First-principles data

orthorhombic GaRuNiMg (space group Pmmm)
functional: r2SCAN meta-GGA
reflectance (450 nm): 53 %
reflectance (550 nm): 55 %
reflectance (633 nm): 55 %
reflectance (650 nm): 56 %

Cs2KAg2Br7 (space group I4/mmm)
functional: r2SCAN+rVV10
reflectance (450 nm): 2 %
reflectance (550 nm): 4 %
reflectance (633 nm): 23 %
reflectance (650 nm): 28 %

NiAs-type titanium(II) selenide
functional: r2SCAN meta-GGA
reflectance (450 nm): 34 %
reflectance (550 nm): 41 %
reflectance (633 nm): 47 %
reflectance (650 nm): 48 %

Cu8Ga3 (space group C2/m)
functional: r2SCAN meta-GGA
reflectance (450 nm): 56 %
reflectance (550 nm): 66 %
reflectance (633 nm): 73 %
reflectance (650 nm): 74 %

Li3Si9B36C (space group R3m)
functional: r2SCAN meta-GGA
reflectance (450 nm): 21 %
reflectance (550 nm): 16 %
reflectance (633 nm): 16 %
reflectance (650 nm): 15 %

monoclinic Rh2Mg (space group Cm)
functional: r2SCAN meta-GGA
reflectance (450 nm): 66 %
reflectance (550 nm): 68 %
reflectance (633 nm): 69 %
reflectance (650 nm): 69 %

orthorhombic In3Zn2Mg2 (space group Cmmm)
functional: r2SCAN meta-GGA
reflectance (450 nm): 83 %
reflectance (550 nm): 84 %
reflectance (633 nm): 83 %
reflectance (650 nm): 83 %

trigonal NiMoP8 (space group P-31c)
functional: r2SCAN meta-GGA
reflectance (450 nm): 48 %
reflectance (550 nm): 49 %
reflectance (633 nm): 52 %
reflectance (650 nm): 52 %

orthorhombic GaBa2GeAs (space group Pmmn)
functional: r2SCAN+rVV10
reflectance (450 nm): 37 %
reflectance (550 nm): 37 %
reflectance (633 nm): 36 %
reflectance (650 nm): 35 %

NdTl (space group Pm-3m)
functional: r2SCAN meta-GGA
reflectance (450 nm): 62 %
reflectance (550 nm): 63 %
reflectance (633 nm): 62 %
reflectance (650 nm): 62 %

orthorhombic Pd8Ge2As (space group Immm)
functional: r2SCAN meta-GGA
reflectance (450 nm): 53 %
reflectance (550 nm): 57 %
reflectance (633 nm): 62 %
reflectance (650 nm): 63 %

CsCl-type HgPr
functional: r2SCAN meta-GGA
reflectance (450 nm): 54 %
reflectance (550 nm): 54 %
reflectance (633 nm): 56 %
reflectance (650 nm): 56 %

tetragonal Ga2Ru2BaB (space group P4/mmm)
functional: r2SCAN meta-GGA
reflectance (450 nm): 42 %
reflectance (550 nm): 38 %
reflectance (633 nm): 43 %
reflectance (650 nm): 43 %

cubic Mg4CaSr (space group F-43m)
functional: r2SCAN meta-GGA
reflectance (450 nm): 50 %
reflectance (550 nm): 79 %
reflectance (633 nm): 84 %
reflectance (650 nm): 84 %

tetragonal Rh2La2Sb (space group P4/mbm)
functional: r2SCAN meta-GGA
reflectance (450 nm): 47 %
reflectance (550 nm): 49 %
reflectance (633 nm): 53 %
reflectance (650 nm): 53 %

tetragonal SnInAu2La (space group P4/nmm)
functional: r2SCAN meta-GGA
reflectance (450 nm): 51 %
reflectance (550 nm): 51 %
reflectance (633 nm): 54 %
reflectance (650 nm): 53 %